DFT results

PBEsol run on delafossite CuRhO2 (R-3m) finished: K_0 = 188 GPa
PBEsol run on B1 calcium monoselenide finished: K_0 = 52 GPa; vs experiment: bulk modulus = 51 GPa
r2SCAN run on γ-TiAl (P4/mmm) finished: K_0 = 121 GPa; vs experiment: TiAl (γ, P4/mmm): bulk modulus = 111 GPa
PBEsol run on AlCuAg (P3m1) finished: K_0 = 121 GPa
PBEsol run on zinc blende gallium monoarsenide, biaxial ε_∥ = -1%, (001) plane finished: K_0 = 74 GPa; vs experiment: unstrained GaAs (cubic, F-43m): bulk modulus = 75 GPa
PET-OMAD-S (machine-learned potential) run on ordered KMgSb0.5P0.5 (Imma) finished: K_0 = 24 GPa
PBEsol run on AlWHfC (P-6m2) finished: K_0 = 185 GPa
PBEsol run on ilmenite-type magnesium metastannate (R-3) finished: K_0 = 152 GPa
PBEsol run on AlSb (F-43m), at 4 GPa finished: K_0 = 71 GPa; vs experiment: AlSb (zincblende, F-43m) at ambient pressure: bulk modulus = 58 GPa
SCAN run on CuSc (Pm-3m), at the lattice parameters of ScAu finished: K_0 = 59 GPa
PBEsol run on zinc blende boron nitride, biaxial ε_∥ = -1%, (001) plane finished: K_0 = 408 GPa; vs experiment: unstrained BN (cubic, F-43m): bulk modulus = 369 GPa
PBEsol run on mercuric hydride (HgH2) (P42/mnm) finished: K_0 = 14 GPa